{"formula": "gas-phase dissociative ionization e⁻ + LaCl2(OtBu) → LaCl2⁺ + OtBu + 2 e⁻", "xc": "CCSD(T)//ωB97X-D3(BJ)", "remark": "not checked against measurements", "E_th (thermochemical, 0 K) [eV]": 11.16}
{"formula": "the gas-phase dissociative electron attachment e⁻ + MoO2H(iPr-amd) → Mo(O)H(iPr-amd) + O⁻", "case": "iPr-amd: N,N'-diisopropylacetamidinato", "xc": "B2GP-PLYP-D3(BJ)//ωB97X-D3(BJ)", "remark": "not checked against measurements; a ground state's spin is unsure", "E_th (thermochemical, 0 K) [eV]": 5.28}
{"formula": "the gas-phase dissociative ionization e⁻ + Ru(vtms)(CO)4 → Ru(vtms)(CO)3⁺ + CO + 2 e⁻", "case": "vtms: vinyltrimethylsilane", "xc": "PBE0-D3(BJ)//ωB97X-D3(BJ)", "remark": "not checked against measurements", "E_th (thermochemical, 0 K) [eV]": 8.34}
{"formula": "gas-phase dissociative electron attachment e⁻ + LaCl2(NEt2) → LaCl(NEt2) + Cl⁻", "xc": "PBE0-D3(BJ)//ωB97X-D3(BJ)", "remark": "not checked against measurements", "E_th (thermochemical, 0 K) [eV]": 1.76}
{"formula": "gas-phase dissociative ionization e⁻ + La(NH2)(OEt)2 → La(NH2)(OEt) + OEt⁺ (rearranged) + 2 e⁻", "xc": "ωB97M-V//ωB97X-D3(BJ)", "remark": "not checked against measurements", "E_th (thermochemical, 0 K) [eV]": 10.99}
{"formula": "dissociative attachment process e + MgH(NiPr2) → H⁻ + Mg(NiPr2) in the gas phase", "xc": "CCSD(T)//ωB97X-D3(BJ)", "remark": "not checked against measurements", "E_th (thermochemical, 0 K) [eV]": 2.31}
{"formula": "gas-phase dissociative ionization e⁻ + AlMe2(hmds) → AlMe2 + hmds⁺ (rearranged) + 2 e⁻", "case": "hmds: bis(trimethylsilyl)amido", "xc": "B2GP-PLYP-D3(BJ)//ωB97X-D3(BJ)", "remark": "not checked against measurements", "E_th (thermochemical, 0 K) [eV]": 10.48}
{"formula": "gas-phase dissociative ionization e⁻ + HfMe(NMe2) → HfMe + NMe2⁺ (rearranged) + 2 e⁻", "xc": "ωB97M-V//ωB97X-D3(BJ)", "remark": "not checked against measurements; the spin-orbit correction may lower a closed shell slightly too much", "E_th (thermochemical, 0 K) [eV]": 9.68}
{"formula": "gas-phase dissociative electron attachment e⁻ + PMe2(NEtMe) → PMe(NEtMe) + CH3⁻", "xc": "CCSD(T)//ωB97X-D3(BJ)", "remark": "not checked against measurements", "E_th (thermochemical, 0 K) [eV]": 2.89}
{"formula": "gas-phase dissociative electron attachment e⁻ + Co(CO)2(NO)(PMe3) → Co(CO)2(PMe3) + NO⁻", "xc": "PBE0-D3(BJ)//ωB97X-D3(BJ)", "remark": "not checked against measurements", "E_th (thermochemical, 0 K) [eV]": 1.90}
{"formula": "gas-phase dissociative electron attachment e⁻ + MgCp(OtBu) → Mg(OtBu) + Cp⁻", "xc": "r2SCAN-D4//ωB97X-D3(BJ)", "remark": "not checked against measurements", "E_th (thermochemical, 0 K) [eV]": 1.68}
{"formula": "gas-phase dissociative ionization e⁻ + NbCl5(PMe3) → NbCl4(PMe3) + Cl⁺ + 2 e⁻", "xc": "B2GP-PLYP-D3(BJ)//ωB97X-D3(BJ)", "remark": "not checked against measurements", "E_th (thermochemical, 0 K) [eV]": 16.00}
{"formula": "gas-phase dissociative ionization e⁻ + B(NH2)(NHtBu)2 → B(NHtBu)2⁺ + NH2 + 2 e⁻", "xc": "PBE0-D3(BJ)//ωB97X-D3(BJ)", "remark": "not checked against measurements", "E_th (thermochemical, 0 K) [eV]": 9.86}
{"formula": "dissociative (e,2e) reaction of gas-phase SeCl(NiPr2) leading to neutral Se(NiPr2) and the Cl⁺ ion", "xc": "PBE0-D3(BJ)//ωB97X-D3(BJ)", "remark": "not checked against measurements", "E_th (thermochemical, 0 K) [eV]": 15.51}
{"formula": "gas-phase dissociative electron attachment e⁻ + P(NEt2)2(OH) → P(NEt2)(OH) + NEt2⁻", "xc": "ωB97M-V//ωB97X-D3(BJ)", "remark": "not checked against measurements", "E_th (thermochemical, 0 K) [eV]": 2.40}
{"formula": "gas-phase dissociative ionization e⁻ + Ru(CO)3(NCMe) → Ru(CO)2(NCMe)⁺ (rearranged) + CO + 2 e⁻", "case": "NCMe: acetonitrile", "xc": "ωB97M-V//ωB97X-D3(BJ)", "remark": "not checked against measurements; far from the other functionals", "E_th (thermochemical, 0 K) [eV]": 7.66}
{"formula": "gas-phase reaction LaCl3(py) + e⁻ → LaCl2(py)⁻ + Cl", "case": "py: pyridine", "xc": "B2GP-PLYP-D3(BJ)//ωB97X-D3(BJ)", "remark": "not checked against measurements", "E_th (thermochemical, 0 K) [eV]": 3.21}
{"formula": "gas-phase dissociative electron attachment e⁻ + MoCl2(NCMe)2 → MoCl(NCMe)2 + Cl⁻", "case": "NCMe: acetonitrile", "xc": "ωB97M-V//ωB97X-D3(BJ)", "remark": "not checked against measurements", "E_th (thermochemical, 0 K) [eV]": -0.34}
{"formula": "gas-phase dissociative electron attachment e⁻ + As(NH2)(OtBu)2 → As(OtBu)2 + NH2⁻", "xc": "B2GP-PLYP-D3(BJ)//ωB97X-D3(BJ)", "remark": "not checked against measurements", "E_th (thermochemical, 0 K) [eV]": 2.39}
{"formula": "gas-phase ion-pair formation e⁻ + Ti(NH2)(NMe2) → Ti(NH2)⁻ + NMe2⁺ (rearranged) + e⁻", "xc": "r2SCAN-D4//ωB97X-D3(BJ)", "remark": "not checked against measurements; a structure keeps a stray imaginary mode", "E_th (thermochemical, 0 K) [eV]": 9.00}
{"formula": "gas-phase dissociative ionization e⁻ + Co(CO)(NO)(py) → Co(NO)(py) + CO⁺ + 2 e⁻", "case": "py: pyridine", "xc": "PBE0-D3(BJ)//ωB97X-D3(BJ)", "remark": "not checked against measurements; the double hybrid and the other functionals disagree", "E_th (thermochemical, 0 K) [eV]": 15.35}
{"formula": "non-attaching electron-impact ion-pair formation Mo(CO)5(thf) → Mo(CO)5⁻ + THF⁺ in the gas phase", "case": "thf: tetrahydrofuran", "xc": "r2SCAN-D4//ωB97X-D3(BJ)", "remark": "not checked against measurements", "E_th (thermochemical, 0 K) [eV]": 7.90}
{"formula": "gas-phase dissociative electron attachment e⁻ + NiH(dmamp) → Ni(dmamp)⁻ + H", "case": "dmamp: 1-dimethylamino-2-methyl-2-propoxo", "xc": "B2GP-PLYP-D3(BJ)//ωB97X-D3(BJ)", "remark": "not checked against measurements; a ground state's spin is unsure; an electronic state is unsure", "E_th (thermochemical, 0 K) [eV]": 2.88}
{"formula": "the gas-phase dissociative ionization e⁻ + RhCp(CO)(thf) → RhCp(CO) + THF⁺ + 2 e⁻", "case": "thf: tetrahydrofuran", "xc": "r2SCAN-D4//ωB97X-D3(BJ)", "remark": "not checked against measurements; a ground state's spin is unsure", "E_th (thermochemical, 0 K) [eV]": 9.98}